First-principles data

r2SCAN+D4 predicts that the neutral Sr self-interstitial in Sr2CaAg2Al7 [C2/m, no. 12] (36-atom cell, from the pure elements) (remark: doubtful: it includes the strain energy of another functional's geometry) has a formation energy E_f of 2.76 eV.
DFT (PBEsol) gives a neutral C vacancy in Si3CSn2 [Cm] (36-atom cell, from the pure elements) a formation energy E_f of -0.02 eV.
DFT (PBEsol) predicts that neutral antisite Ir on the Ru sublattice in RuIr3 [Pm-3m, no. 221] (32-atom cell, Ru-rich) (remark: doubtful) has a formation energy E_f of 0.24 eV.
DFT (PBEsol) predicts that neutral antisite Si on the Cu sublattice in ZrCuSi2 [P4/nmm, no. 129] (32-atom cell, from the pure elements) has a formation energy E_f of -0.14 eV.